Simulation summary

Calculations on RbHfTiN3 (Cmcm) with HSE yield a calculated direct gap Eg^dir of 2.01 eV and a calculated band gap with SOC of 2.01 eV. Calculations on Ca3MgO4 (Cmmm) with HSE yield a calculated direct gap Eg^dir of 5.67 eV. Calculations on AgIn2AsSe2 (Cc) with r²SCAN yield a calculated direct gap Eg^dir of 0.25 eV. With HSE, we obtain for Er2CO (C2/c) (remark: 4f levels left out) a calculated direct gap Eg^dir of 0.10 eV. Calculations on SrMn4O8 (P21/c) with HSE yield a calculated direct gap Eg^dir of 2.66 eV. With HSE, we obtain for CaZrO3 (Cmcm) a calculated direct gap Eg^dir of 5.23 eV. With r²SCAN+rVV10, we obtain for HgP (C2/m) a calculated direct gap Eg^dir of 0.96 eV and a calculated band gap with SOC of 0.13 eV. With HSE, we obtain for TiSnO4 (I41md) a calculated direct gap Eg^dir of 3.44 eV.